DFT results

Q: What does hybrid DFT (HSE06) give for an O dangling bond (backed by one Ge) with added H near the interface of GeO2 on Ge(110) (1.6 Å into the a-GeO2 from interface 1) (remark: one site in one model; shallow levels aren't counted; a lower structure may be missing)?
A: The stable defect charge state q from VBM to CBM of Ge is 0.00 e.